A15 Ti$_3$Ir | revTPSS | spin moment of Ti 0.00 μB
Ca$_2$CuO$_3$ (space group Immm) | optB88-vdW | spin moment of Cu 0.26 μB [experimental value: ordered moment = 0.1 μB (for Cu, approximate value)]